Task: estimate the phonons alone in r2SCAN, at 300 K result for TaNi<sub>2</sub>Te<sub>2</sub> [Pnma, No. 62].
Answer: mean free path of conduction electrons at room temperature with the r2SCAN meta-GGA 4.1 nm